DFT results

Calculations on a nitrogen-on-oxygen substitution neighboring a nitrogen-on-oxygen substitution (N(O)–N(O)) in InGaZnO4 (space group P2/m) (Ga and Zn ordered in rows, charge -1, spin 1/2, on the O site with 2 Ga and 2 Zn at a mean 2.03 Å and the O site with 2 Ga and 2 Zn at a mean 2.03 Å, about C1 symmetry, nucleus: O with 2 Ga at 1.87 to 2.19 Å and 2 Zn at 1.97 Å, 2.77 Å from the atom with the most spin) with HSE06 (remark: the sign means little, as η is near 1) yield a quadrupole coupling eQVzz/h of ¹⁷O of -2.79 MHz and a field-gradient asymmetry η of 0.97.